Relaxed structures from a DFT study of the etch step (*O)3SiF + HF(g) + NH3(g) → (*O)2SiF2 + *OH + NH3(g) (HF breaking the Si-O back bond, with NH3 as the proton's relay) on α-cristobalite SiO2(101) with 4.9 NH2 per nm²

They can include metastable forms, forms that only their symmetry keeps from distorting, and reference structures, such as a clean host or a free molecule. Many lattices were held, and may come from another functional. Learned potentials proposed many of the starting structures, and made any amorphous part.

A slab (2 F, 26 H, 8 N, 56 O and 32 Si atoms), relaxed in r2SCAN+rVV10 with the first 40 atoms held:
124
Lattice="12.8567 0 0 -2.0524 12.6918 0 0 0 25" pbc="T T F"
H 7.08 2.814 6
H 3.353 5.987 6
H -0.375 9.16 6
H 8.755 12.333 6
H 1.73 0.184 6.474
H 10.859 3.357 6.474
H 7.132 6.53 6.474
H 3.405 9.703 6.474
O 5.86 1.102 7.332
O 2.133 4.275 7.332
O 11.262 7.448 7.332
O 7.535 10.621 7.332
Si 6.589 2.542 7.355
Si 2.862 5.715 7.355
Si -0.866 8.888 7.355
Si 8.264 12.061 7.355
Si 2.254 0.295 7.843
O 9.267 0.518 7.774
Si 11.383 3.467 7.843
O 5.539 3.691 7.774
Si 7.656 6.64 7.843
O 1.812 6.864 7.774
Si 3.929 9.813 7.843
O 10.941 10.037 7.774
O 0 2.816 7.898
O 9.129 5.989 7.898
O 5.402 9.162 7.898
O 1.675 12.335 7.898
Si 5.232 0.017 8.345
O 2.383 1.84 8.29
Si 1.505 3.19 8.345
O 11.512 5.013 8.29
Si 10.634 6.363 8.345
O 7.785 8.186 8.29
Si 6.907 9.536 8.345
O 4.058 11.358 8.29
O 7.806 2.577 8.414
O 4.078 5.75 8.414
O 0.351 8.923 8.414
O 9.481 12.096 8.414
Si 9.104 1.723 8.842
Si 1.649 8.066 8.845
O 10.411 2.671 8.869
Si 5.376 4.893 8.85
O 6.681 5.848 8.868
O 2.955 9.02 8.866
Si 10.78 11.236 8.855
O -0.773 12.193 8.868
O 5.26 0.634 9.841
O 1.533 3.832 9.822
O 10.679 6.995 9.832
O 6.948 10.162 9.828
O 8.88 1.153 10.338
O 5.177 4.316 10.348
O 1.441 7.469 10.326
O 10.586 10.659 10.352
Si 4.677 0.415 11.331
O 0.221 2.138 11.333
Si 0.969 3.573 11.306
O 9.293 5.306 11.259
Si 10.062 6.73 11.299
O 5.564 8.499 11.333
Si 6.366 9.899 11.302
O 1.889 11.675 11.394
O 3.678 1.617 11.706
O -0.083 4.735 11.695
O 9.03 7.916 11.666
O 5.344 11.106 11.657
Si 9.509 1.331 11.814
Si 5.753 4.481 11.849
Si 2.018 7.659 11.824
O 10.968 0.661 11.883
O 3.484 6.986 11.943
Si -1.692 10.806 11.86
O 7.232 3.843 11.973
O -0.222 10.156 11.972
O 2.165 9.211 12.232
O 9.639 2.877 12.264
O 5.866 6.033 12.294
O -1.595 12.356 12.31
O 5.906 0.445 12.404
Si 12.477 1.043 12.365
O 2.18 3.658 12.365
Si 8.756 4.238 12.364
O 11.242 6.744 12.413
Si 4.994 7.396 12.377
O 7.561 9.938 12.38
Si 1.286 10.572 12.421
Si 5.174 12.281 12.735
O 8.508 0.565 12.844
Si -0.284 5.905 12.796
O 0.999 6.898 12.824
Si 8.859 9.06 12.811
Si 3.442 2.761 12.852
O 4.796 3.679 12.879
O 10.173 10.005 12.864
N -0.262 1.687 13.94
N 8.885 4.801 13.965
N 5.183 8.026 13.953
N 1.309 11.191 13.987
H 12.149 2.583 14.109
H 8.592 5.759 14.143
H 4.853 8.971 14.121
H 6.225 2.741 14.244
F 5.016 11.615 14.162
N -0.541 5.18 14.33
N 8.599 8.354 14.339
H 2.018 11.824 14.343
N 3.081 2.225 14.403
H 9.813 4.677 14.358
H 2.112 1.944 14.517
H 7.551 1.846 14.56
H 7.619 8.25 14.588
H 12.425 1.064 14.717
H 0.274 4.707 14.71
H 4.891 7.434 14.72
H 0.886 10.677 14.744
H 3.697 1.584 14.899
N 6.676 2.173 14.961
H -0.9 5.803 15.044
H 9.128 8.707 15.122
H 5.767 1.128 15.351
F 5.03 0.435 15.591
H 6.92 2.802 15.719

A slab (2 F, 26 H, 8 N, 56 O and 32 Si atoms), relaxed in r2SCAN+rVV10 with the first 40 atoms held:
124
Lattice="12.8567 0 0 -2.0524 12.6918 0 0 0 25" pbc="T T F"
H 7.08 2.814 6
H 3.353 5.987 6
H -0.375 9.16 6
H 8.755 12.333 6
H 1.73 0.184 6.474
H 10.859 3.357 6.474
H 7.132 6.53 6.474
H 3.405 9.703 6.474
O 5.86 1.102 7.332
O 2.133 4.275 7.332
O 11.262 7.448 7.332
O 7.535 10.621 7.332
Si 6.589 2.542 7.355
Si 2.862 5.715 7.355
Si -0.866 8.888 7.355
Si 8.264 12.061 7.355
Si 2.254 0.295 7.843
O 9.267 0.518 7.774
Si 11.383 3.467 7.843
O 5.539 3.691 7.774
Si 7.656 6.64 7.843
O 1.812 6.864 7.774
Si 3.929 9.813 7.843
O 10.941 10.037 7.774
O 0 2.816 7.898
O 9.129 5.989 7.898
O 5.402 9.162 7.898
O 1.675 12.335 7.898
Si 5.232 0.017 8.345
O 2.383 1.84 8.29
Si 1.505 3.19 8.345
O 11.512 5.013 8.29
Si 10.634 6.363 8.345
O 7.785 8.186 8.29
Si 6.907 9.536 8.345
O 4.058 11.358 8.29
O 7.806 2.577 8.414
O 4.078 5.75 8.414
O 0.351 8.923 8.414
O 9.481 12.096 8.414
Si 9.1 1.716 8.849
Si 5.376 4.896 8.836
Si 1.651 8.066 8.843
O 10.407 2.672 8.867
O 6.684 5.843 8.87
O 2.953 9.017 8.866
Si 10.78 11.239 8.857
O -0.774 12.196 8.866
O 5.305 0.637 9.831
O 1.539 3.828 9.831
O 10.679 6.991 9.832
O 6.913 10.17 9.825
O 8.86 1.143 10.334
O 5.156 4.311 10.328
O 1.442 7.458 10.323
O 10.609 10.673 10.365
Si 4.713 0.378 11.306
O 0.237 2.13 11.337
Si 0.978 3.564 11.315
O 9.316 5.302 11.29
Si 10.061 6.743 11.297
Si 6.304 10.045 11.32
O 1.845 11.669 11.292
O 5.494 8.625 11.393
O 3.714 1.622 11.614
O 9.016 7.917 11.646
O -0.066 4.728 11.723
O 5.394 11.311 11.661
O 10.972 0.652 11.83
Si 9.474 1.253 11.822
Si 5.741 4.528 11.807
Si 2.024 7.661 11.817
Si -1.713 10.82 11.888
O 7.206 3.863 11.966
O 3.487 6.992 11.959
O -0.235 10.196 12.06
O 9.603 2.83 12.249
O 5.872 6.082 12.222
O 2.165 9.221 12.195
Si 8.751 4.194 12.324
Si 12.449 1.05 12.359
O 2.186 3.628 12.395
O 11.247 6.762 12.404
Si 4.994 7.452 12.377
O 7.549 9.968 12.362
Si 1.306 10.587 12.369
O -1.612 12.365 12.364
O 5.829 0.381 12.461
Si 3.474 2.721 12.775
Si -0.284 5.921 12.795
O 1.001 6.91 12.828
Si 8.818 9.068 12.783
O 8.566 0.485 12.891
O 4.778 3.726 12.856
O 10.15 9.996 12.866
Si 5.116 12.295 13.036
N 12.517 1.737 13.928
F 4.85 10.944 13.943
N 1.456 11.246 13.943
H 12.052 2.635 14.028
N 8.817 4.725 13.972
N 5.197 7.987 13.985
H 8.558 5.705 14.108
H 4.994 8.968 14.153
N 3.241 2.034 14.318
H 5.874 3.235 14.275
N -0.586 5.213 14.334
N 8.559 8.315 14.3
H 2.403 11.296 14.306
H 3.592 1.083 14.403
H 9.754 4.619 14.357
H 7.57 8.2 14.518
F 6.93 0.417 14.58
H 2.257 2.009 14.575
H 12.237 1.137 14.694
H 6.858 1.931 14.715
H 7.484 3.569 14.679
H 0.192 4.686 14.718
H 4.816 7.419 14.729
H 0.85 10.854 14.651
N 6.655 2.96 14.892
H -0.907 5.86 15.044
H 9.04 8.712 15.095
H 6.366 3.072 15.859

A slab (2 F, 26 H, 8 N, 56 O and 32 Si atoms), relaxed in r2SCAN+rVV10 with the first 40 atoms held:
124
Lattice="12.8567 0 0 -2.0524 12.6918 0 0 0 25" pbc="T T F"
H 7.08 2.814 6
H 3.353 5.987 6
H -0.375 9.16 6
H 8.755 12.333 6
H 1.73 0.184 6.474
H 10.859 3.357 6.474
H 7.132 6.53 6.474
H 3.405 9.703 6.474
O 5.86 1.102 7.332
O 2.133 4.275 7.332
O 11.262 7.448 7.332
O 7.535 10.621 7.332
Si 6.589 2.542 7.355
Si 2.862 5.715 7.355
Si -0.866 8.888 7.355
Si 8.264 12.061 7.355
Si 2.254 0.295 7.843
O 9.267 0.518 7.774
Si 11.383 3.467 7.843
O 5.539 3.691 7.774
Si 7.656 6.64 7.843
O 1.812 6.864 7.774
Si 3.929 9.813 7.843
O 10.941 10.037 7.774
O 0 2.816 7.898
O 9.129 5.989 7.898
O 5.402 9.162 7.898
O 1.675 12.335 7.898
Si 5.232 0.017 8.345
O 2.383 1.84 8.29
Si 1.505 3.19 8.345
O 11.512 5.013 8.29
Si 10.634 6.363 8.345
O 7.785 8.186 8.29
Si 6.907 9.536 8.345
O 4.058 11.358 8.29
O 7.806 2.577 8.414
O 4.078 5.75 8.414
O 0.351 8.923 8.414
O 9.481 12.096 8.414
Si 5.376 4.897 8.832
Si 9.096 1.711 8.861
O 10.406 2.668 8.868
O 6.686 5.842 8.87
Si 1.653 8.066 8.85
O 2.955 9.02 8.868
Si 10.781 11.24 8.855
O -0.772 12.195 8.867
O 5.304 0.666 9.812
O 1.554 3.805 9.843
O 10.68 6.975 9.838
O 6.882 10.224 9.798
O 5.131 4.327 10.322
O 1.48 7.473 10.345
O 8.855 1.139 10.357
O 10.614 10.673 10.361
Si 4.933 0.331 11.342
O 0.254 2.05 11.286
Si 1.017 3.471 11.324
O 9.402 5.243 11.339
Si 10.134 6.686 11.325
O 5.732 8.445 11.32
Si 6.415 9.919 11.31
O 2.167 11.568 11.377
O 9.076 7.817 11.743
O 10.964 0.613 11.812
Si 9.479 1.245 11.848
O 3.829 1.445 11.786
O 7.235 3.794 11.817
Si 5.771 4.484 11.786
O -0.018 4.615 11.798
Si 2.092 7.611 11.839
O 5.328 10.999 11.818
O 3.583 6.988 11.932
O -0.117 10.266 11.915
Si -1.635 10.808 11.858
O 7.751 9.969 12.209
O 6.214 0.444 12.294
Si 12.443 1.014 12.342
O 9.63 2.808 12.291
Si 8.737 4.148 12.32
O 5.942 6.005 12.29
O 2.182 9.144 12.323
O 2.238 3.469 12.393
O 11.37 6.73 12.37
Si 5.098 7.397 12.367
Si 1.402 10.567 12.385
O -1.612 12.336 12.389
Si 3.567 2.65 12.811
O 4.813 3.701 12.832
Si -0.209 5.85 12.822
O 1.124 6.772 12.834
Si 8.94 9.052 12.791
O 10.318 9.908 12.855
O 8.58 0.521 12.971
Si 5.323 12.076 13.079
H 6.569 1.832 13.509
N 12.488 1.745 13.886
N 5.28 8.046 13.932
N 1.417 11.276 13.943
H 12.014 2.639 13.966
N 8.595 4.625 13.974
H 5.347 9.054 14.044
H 8.202 5.554 14.111
F 6.184 11.036 14.071
H 2.339 11.475 14.322
H 3.305 1.002 14.401
N 3.528 1.998 14.403
H 7.146 3.136 14.442
N -0.58 5.222 14.375
N 8.628 8.433 14.352
F 4.312 12.227 14.412
N 6.59 2.261 14.458
H 9.48 4.598 14.475
H 7.643 8.232 14.513
H 12.239 1.162 14.674
H 5.595 2.393 14.71
H 4.775 7.64 14.706
H 0.853 10.824 14.651
H 0.155 4.7 14.837
H 11.892 5.894 15.028
H 7.01 1.567 15.073
H 2.914 2.457 15.065
H 8.971 8.997 15.118

A slab (2 F, 26 H, 8 N, 56 O and 32 Si atoms), relaxed in r2SCAN+rVV10 with the first 40 atoms held:
124
Lattice="12.8567 0 0 -2.0524 12.6918 0 0 0 25" pbc="T T F"
H 7.08 2.814 6
H 3.353 5.987 6
H -0.375 9.16 6
H 8.755 12.333 6
H 1.73 0.184 6.474
H 10.859 3.357 6.474
H 7.132 6.53 6.474
H 3.405 9.703 6.474
O 5.86 1.102 7.332
O 2.133 4.275 7.332
O 11.262 7.448 7.332
O 7.535 10.621 7.332
Si 6.589 2.542 7.355
Si 2.862 5.715 7.355
Si -0.866 8.888 7.355
Si 8.264 12.061 7.355
Si 2.254 0.295 7.843
O 9.267 0.518 7.774
Si 11.383 3.467 7.843
O 5.539 3.691 7.774
Si 7.656 6.64 7.843
O 1.812 6.864 7.774
Si 3.929 9.813 7.843
O 10.941 10.037 7.774
O 0 2.816 7.898
O 9.129 5.989 7.898
O 5.402 9.162 7.898
O 1.675 12.335 7.898
Si 5.232 0.017 8.345
O 2.383 1.84 8.29
Si 1.505 3.19 8.345
O 11.512 5.013 8.29
Si 10.634 6.363 8.345
O 7.785 8.186 8.29
Si 6.907 9.536 8.345
O 4.058 11.358 8.29
O 7.806 2.577 8.414
O 4.078 5.75 8.414
O 0.351 8.923 8.414
O 9.481 12.096 8.414
Si 5.379 4.893 8.846
Si 1.65 8.066 8.848
Si 9.097 1.714 8.862
O 10.408 2.666 8.869
O 6.681 5.851 8.868
O 2.956 9.017 8.869
Si 10.782 11.24 8.854
O -0.771 12.195 8.869
O 5.291 0.683 9.806
O 1.548 3.824 9.825
O 10.699 6.984 9.829
O 6.853 10.214 9.814
O 5.192 4.313 10.341
O 1.442 7.488 10.342
O 8.869 1.148 10.365
O 10.615 10.668 10.359
Si 4.81 0.45 11.324
O 0.258 2.103 11.327
Si 0.975 3.549 11.302
O 9.39 5.233 11.288
Si 10.148 6.662 11.304
O 5.749 8.395 11.327
Si 6.486 9.83 11.33
O 2.182 11.626 11.391
O 3.628 1.512 11.669
O -0.079 4.71 11.677
O 9.087 7.792 11.722
O 10.984 0.645 11.831
Si 9.504 1.281 11.847
Si 5.765 4.43 11.845
Si 2.075 7.628 11.824
Si -1.614 10.816 11.847
O 3.563 6.997 11.858
O -0.088 10.296 11.89
O 7.251 3.807 11.967
O 5.49 10.898 12.061
O 7.832 9.926 12.198
O 6.06 0.673 12.305
O 9.608 2.815 12.339
O 2.205 9.167 12.297
Si 12.466 1.044 12.37
O 2.185 3.632 12.371
Si 8.778 4.201 12.375
O 5.887 5.961 12.354
O 11.355 6.734 12.374
Si 5.065 7.349 12.359
Si 1.426 10.594 12.373
O -1.617 12.343 12.371
Si 3.43 2.68 12.776
O 4.755 3.629 12.822
Si -0.204 5.869 12.808
O 1.124 6.8 12.845
Si 9.016 9.005 12.792
O 10.38 9.877 12.852
O 8.628 0.5 12.971
H 6.083 1.246 13.145
Si 5.816 11.833 13.332
N 12.534 1.736 13.92
N 8.986 4.894 13.92
N 5.203 8.003 13.934
N 1.438 11.279 13.942
H 12.376 2.734 14.028
H 8.786 5.881 14.068
H 4.797 8.917 14.093
H 3.121 0.95 14.26
N 3.167 1.968 14.31
N -0.449 5.179 14.348
N 8.671 8.379 14.342
H 2.357 11.478 14.321
F 4.553 11.898 14.302
F 6.791 11.088 14.354
H 6.607 2.96 14.464
H 7.673 8.292 14.523
N 6.24 2.027 14.606
H 11.434 5.109 14.625
H 12.162 1.227 14.709
H 8.775 4.358 14.748
H 4.958 7.394 14.704
H 0.868 10.835 14.65
H 2.316 2.281 14.762
H 5.285 2.123 14.954
H 0.128 5.486 15.116
H 9.108 8.849 15.123
H 6.803 1.552 15.302

A slab (2 F, 26 H, 8 N, 56 O and 32 Si atoms), relaxed in r2SCAN+rVV10 with the first 40 atoms held:
124
Lattice="12.8567 0 0 -2.0524 12.6918 0 0 0 25" pbc="T T F"
H 7.08 2.814 6
H 3.353 5.987 6
H -0.375 9.16 6
H 8.755 12.333 6
H 1.73 0.184 6.474
H 10.859 3.357 6.474
H 7.132 6.53 6.474
H 3.405 9.703 6.474
O 5.86 1.102 7.332
O 2.133 4.275 7.332
O 11.262 7.448 7.332
O 7.535 10.621 7.332
Si 6.589 2.542 7.355
Si 2.862 5.715 7.355
Si -0.866 8.888 7.355
Si 8.264 12.061 7.355
Si 2.254 0.295 7.843
O 9.267 0.518 7.774
Si 11.383 3.467 7.843
O 5.539 3.691 7.774
Si 7.656 6.64 7.843
O 1.812 6.864 7.774
Si 3.929 9.813 7.843
O 10.941 10.037 7.774
O 0 2.816 7.898
O 9.129 5.989 7.898
O 5.402 9.162 7.898
O 1.675 12.335 7.898
Si 5.232 0.017 8.345
O 2.383 1.84 8.29
Si 1.505 3.19 8.345
O 11.512 5.013 8.29
Si 10.634 6.363 8.345
O 7.785 8.186 8.29
Si 6.907 9.536 8.345
O 4.058 11.358 8.29
O 7.806 2.577 8.414
O 4.078 5.75 8.414
O 0.351 8.923 8.414
O 9.481 12.096 8.414
Si 9.103 1.723 8.848
Si 5.378 4.89 8.844
O 10.411 2.67 8.866
O 6.678 5.851 8.866
Si 1.65 8.065 8.852
O 2.954 9.021 8.866
Si 10.78 11.239 8.854
O -0.77 12.192 8.867
O 5.283 0.651 9.829
O 1.534 3.824 9.826
O 10.667 7.016 9.818
O 6.904 10.15 9.84
O 5.191 4.256 10.315
O 1.452 7.488 10.348
O 8.885 1.173 10.353
O 10.588 10.687 10.362
Si 4.637 0.424 11.283
O 0.119 2.216 11.342
Si 0.906 3.628 11.295
O 9.232 5.379 11.279
Si 10.027 6.79 11.277
Si 6.322 9.941 11.327
O 1.869 11.669 11.304
O 5.475 8.572 11.415
O 3.607 1.615 11.609
O -0.104 4.846 11.607
O 9.021 8.007 11.614
O 5.332 11.183 11.674
Si 9.456 1.41 11.85
Si 5.724 4.474 11.826
Si 2 7.676 11.861
Si -1.746 10.891 11.882
O 10.899 0.714 11.994
O 7.186 3.815 12.044
O 3.463 7.026 12.028
O 5.863 6.044 12.147
O -0.267 10.262 12.059
O 9.59 2.962 12.262
O 2.122 9.243 12.252
O -1.651 12.444 12.312
O 5.812 0.475 12.413
Si 12.416 1.134 12.412
O 2.101 3.661 12.387
Si 8.7 4.321 12.39
O 11.204 6.788 12.386
Si 5.002 7.383 12.417
O 7.524 9.981 12.398
Si 1.271 10.616 12.385
Si 5.117 12.361 12.74
Si 3.386 2.749 12.759
O 4.688 3.72 12.812
Si -0.323 5.948 12.785
Si 8.834 9.107 12.801
O 8.414 0.675 12.866
O 0.966 6.929 12.862
O 10.12 10.091 12.88
N 8.873 5.026 13.929
H 9 6.038 13.949
N 1.404 11.329 13.939
N -0.263 1.807 13.963
N 5.32 7.802 14.031
H -0.429 2.806 14.074
H 3.249 0.978 14.23
F 4.894 11.72 14.18
N 3.164 1.994 14.278
H 6.476 2.518 14.332
N -0.562 5.18 14.288
N 8.638 8.33 14.298
H 2.338 11.4 14.326
H 7.683 8.072 14.53
H 4.883 8.605 14.461
H 8.149 4.827 14.614
H 11.326 5.068 14.573
H 2.247 2.186 14.673
H 5.417 7.027 14.682
H 0.782 10.966 14.651
H 12.226 1.303 14.758
H 5.056 2.518 15.135
H 0.019 5.448 15.069
H 9.121 8.693 15.106
N 6.044 2.784 15.214
H 6.138 4.212 15.374
F 6.256 5.241 15.443
H 6.473 2.235 15.95

A slab (2 F, 26 H, 8 N, 56 O and 32 Si atoms), relaxed in r2SCAN+rVV10 with the first 40 atoms held:
124
Lattice="12.8567 0 0 -2.0524 12.6918 0 0 0 25" pbc="T T F"
H 7.08 2.814 6
H 3.353 5.987 6
H -0.375 9.16 6
H 8.755 12.333 6
H 1.73 0.184 6.474
H 10.859 3.357 6.474
H 7.132 6.53 6.474
H 3.405 9.703 6.474
O 5.86 1.102 7.332
O 2.133 4.275 7.332
O 11.262 7.448 7.332
O 7.535 10.621 7.332
Si 6.589 2.542 7.355
Si 2.862 5.715 7.355
Si -0.866 8.888 7.355
Si 8.264 12.061 7.355
Si 2.254 0.295 7.843
O 9.267 0.518 7.774
Si 11.383 3.467 7.843
O 5.539 3.691 7.774
Si 7.656 6.64 7.843
O 1.812 6.864 7.774
Si 3.929 9.813 7.843
O 10.941 10.037 7.774
O 0 2.816 7.898
O 9.129 5.989 7.898
O 5.402 9.162 7.898
O 1.675 12.335 7.898
Si 5.232 0.017 8.345
O 2.383 1.84 8.29
Si 1.505 3.19 8.345
O 11.512 5.013 8.29
Si 10.634 6.363 8.345
O 7.785 8.186 8.29
Si 6.907 9.536 8.345
O 4.058 11.358 8.29
O 7.806 2.577 8.414
O 4.078 5.75 8.414
O 0.351 8.923 8.414
O 9.481 12.096 8.414
Si 9.104 1.723 8.847
Si 5.379 4.893 8.848
O 10.411 2.671 8.867
O 6.679 5.851 8.866
Si 1.648 8.064 8.852
O 2.953 9.019 8.867
Si 10.779 11.238 8.854
O -0.771 12.191 8.867
O 5.264 0.65 9.832
O 1.542 3.819 9.829
O 10.668 7.007 9.819
O 6.931 10.161 9.834
O 8.881 1.163 10.346
O 5.196 4.298 10.337
O 1.439 7.482 10.344
O 10.581 10.673 10.355
Si 4.651 0.388 11.296
O 0.165 2.176 11.338
Si 0.938 3.596 11.307
O 9.27 5.349 11.299
Si 10.056 6.765 11.288
O 5.532 8.509 11.337
Si 6.349 9.899 11.31
O 1.889 11.632 11.311
O -0.087 4.795 11.643
O 9.037 7.97 11.633
O 3.615 1.558 11.681
O 5.324 11.103 11.681
Si 9.478 1.364 11.838
Si 5.748 4.478 11.848
O 10.929 0.68 11.939
Si 2.008 7.648 11.851
Si -1.732 10.854 11.87
O 7.213 3.818 12.023
O 3.479 6.996 11.968
O -0.257 10.206 12.012
O 9.591 2.906 12.288
O 5.87 6.034 12.259
O 2.134 9.208 12.266
O -1.629 12.404 12.309
O 5.851 0.426 12.395
Si 12.438 1.096 12.398
O 2.145 3.63 12.386
Si 8.735 4.287 12.407
O 11.253 6.785 12.371
Si 4.999 7.39 12.384
O 7.532 9.937 12.401
Si 1.269 10.578 12.378
Si 5.142 12.298 12.73
O 8.456 0.591 12.848
Si 3.43 2.729 12.793
O 4.726 3.706 12.832
Si -0.3 5.919 12.801
Si 8.849 9.077 12.81
O 1.006 6.883 12.868
O 10.139 10.056 12.874
N -0.28 1.759 13.948
N 8.944 4.981 13.938
N 1.343 11.298 13.927
H 6.73 2.28 14.021
H 8.885 5.998 13.983
N 5.231 7.98 13.966
H -0.397 2.76 14.081
H 4.86 8.888 14.212
F 4.919 11.672 14.179
H 2.909 1.04 14.278
N 3.302 1.978 14.321
N -0.559 5.181 14.311
N 8.632 8.331 14.318
H 2.255 11.578 14.269
H 11.319 5.047 14.556
H 7.676 8.162 14.609
H 8.425 4.615 14.737
H 5.109 7.331 14.733
H 0.838 10.837 14.672
H 12.25 1.247 14.754
H 5.393 2.063 14.921
N 6.404 2.219 14.982
H 2.816 2.497 15.041
H -0.023 5.491 15.108
H 9.224 8.576 15.096
H 6.83 1.395 15.394
H 6.772 3.446 15.671
F 7.096 4.323 16.097

A slab (2 F, 26 H, 8 N, 56 O and 32 Si atoms), relaxed in r2SCAN+rVV10 with the first 40 atoms held:
124
Lattice="12.8567 0 0 -2.0524 12.6918 0 0 0 25" pbc="T T F"
H 7.08 2.814 6
H 3.353 5.987 6
H -0.375 9.16 6
H 8.755 12.333 6
H 1.73 0.184 6.474
H 10.859 3.357 6.474
H 7.132 6.53 6.474
H 3.405 9.703 6.474
O 5.86 1.102 7.332
O 2.133 4.275 7.332
O 11.262 7.448 7.332
O 7.535 10.621 7.332
Si 6.589 2.542 7.355
Si 2.862 5.715 7.355
Si -0.866 8.888 7.355
Si 8.264 12.061 7.355
Si 2.254 0.295 7.843
O 9.267 0.518 7.774
Si 11.383 3.467 7.843
O 5.539 3.691 7.774
Si 7.656 6.64 7.843
O 1.812 6.864 7.774
Si 3.929 9.813 7.843
O 10.941 10.037 7.774
O 0 2.816 7.898
O 9.129 5.989 7.898
O 5.402 9.162 7.898
O 1.675 12.335 7.898
Si 5.232 0.017 8.345
O 2.383 1.84 8.29
Si 1.505 3.19 8.345
O 11.512 5.013 8.29
Si 10.634 6.363 8.345
O 7.785 8.186 8.29
Si 6.907 9.536 8.345
O 4.058 11.358 8.29
O 7.806 2.577 8.414
O 4.078 5.75 8.414
O 0.351 8.923 8.414
O 9.481 12.096 8.414
Si 9.105 1.724 8.844
O 10.411 2.673 8.867
Si 5.376 4.892 8.85
O 6.681 5.847 8.867
Si 1.649 8.065 8.853
O 2.956 9.018 8.868
Si 10.778 11.237 8.852
O -0.773 12.191 8.868
O 5.274 0.643 9.832
O 1.549 3.818 9.829
O 10.677 6.999 9.824
O 6.924 10.169 9.831
O 8.902 1.159 10.346
O 5.168 4.307 10.34
O 10.561 10.669 10.348
O 1.44 7.495 10.351
Si 4.658 0.396 11.3
O 0.173 2.148 11.315
Si 0.951 3.569 11.302
O 9.325 5.311 11.311
Si 10.079 6.741 11.296
O 5.574 8.483 11.331
Si 6.359 9.894 11.312
O 1.85 11.662 11.315
O -0.08 4.762 11.648
O 3.633 1.587 11.655
O 9.044 7.928 11.652
O 5.316 11.07 11.712
Si 9.488 1.342 11.839
Si 5.75 4.459 11.843
Si -1.703 10.819 11.849
O 7.226 3.814 11.936
Si 2.014 7.65 11.857
O -0.23 10.175 11.927
O 10.947 0.677 11.974
O 3.49 7.003 11.951
O 9.588 2.878 12.329
O 5.866 6.012 12.282
O 2.123 9.197 12.317
O -1.604 12.37 12.304
O 5.867 0.428 12.388
Si 12.475 1.065 12.383
O 2.14 3.584 12.396
Si 8.721 4.26 12.39
O 11.273 6.763 12.385
Si 5.011 7.379 12.377
O 7.565 9.937 12.38
Si 1.278 10.583 12.387
O 8.481 0.543 12.839
Si 3.452 2.722 12.811
O 4.758 3.678 12.848
Si -0.279 5.892 12.799
Si 8.868 9.063 12.803
Si 5.131 12.28 12.751
O 1.031 6.846 12.866
O 10.174 10.02 12.864
N -0.174 1.733 13.936
N 8.856 4.939 13.945
N 1.445 11.254 13.925
H 8.847 5.957 14.006
N 5.222 7.997 13.956
H -0.329 2.729 14.081
H 1.352 12.25 14.093
H 4.853 8.92 14.156
F 4.975 11.682 14.212
N 3.246 2.004 14.337
N -0.546 5.154 14.316
N 8.628 8.332 14.322
H 11.336 5.112 14.6
H 7.655 8.189 14.577
H 2.291 1.903 14.66
H 8.231 4.565 14.658
H 5.011 7.375 14.725
H 12.421 1.197 14.75
H 1.338 10.712 14.767
H 8.955 1.132 14.868
H 9.816 2.517 14.953
H 3.879 2.256 15.082
H 0.044 5.423 15.09
H 9.168 8.653 15.111
N 9.157 1.932 15.463
H 7.905 2.752 15.708
F 7.122 3.373 15.802
H 9.609 1.604 16.308
